Simulation summary

When CaMg3GeN4 (Cm) is calculated with r²SCAN, the ΔE$_f$ is -0.9 eV per atom.
We ran r2SCANh on Mg2SnSe4 (Pnma) and found that its calculated minimum direct energy gap is 2.54 eV, its calculated SOC-corrected band gap is 2.38 eV, its crystal density is 4.54 g/cm3 and its formation energy with respect to competing phases is -1 meV per atom.